Calculated properties

| Crystal | Space group | System | Theory | Remark | Result |
|---|---|---|---|---|---|
| Ag1 Hf1 Zn1 | - | (11-20)-oriented film, around 9 Å in thickness | PBEsol | - | density of states within about 0.2 eV of the Fermi level 0.992 states/eV per atom |
| CdSnAsP | I212121 | - | MS-PBEl | - | volume 27.3 Å³ per atom |
| Na4LiI5 | Immm | - | WC | - | hole mass (harmonic mean over directions) 0.774 m_e |
| As6 Ga1 In7 P2 | Pmm2 | neutral gallium-on-arsenic antisite defect (GaAs) (site 2 of 4), supercell size: 32 atoms, reference: pure elements | PBEsol | doubtful | defect formation energy 1.74 eV |
| S1 Se1 Sn1 | - | neutral missing tin atom (VSn) (next to 4 S and 2 Se) in a sheet, 24-atom host supercell | LDA | - | ionization potential 5.95 eV |
| Au2 Nb1 | P6/mmm | chromium-for-niobium substitution (CrNb), substitution level 1/9 | MVS | - | density of states within about 0.4 eV of the Fermi level 0.422 states/eV per atom; spin polarisation near the Fermi level 11.36 %; net spin moment of the cell 3.174 μB; largest spin moment on one atom 3.823 μB |
| Ca2 Cu2 Ga1 | C2/c | (010) face, film 11.1 angstroms in thickness | PET-MAD-S 1.6 (machine-learned potential) | - | surface energy 0.93 J/m² |
| Al3 Ca2 Sn1 Zn4 | C222 | - | r2SCAN | - | mean distance from Sn to its 8 nearest neighbours 2.829 Å |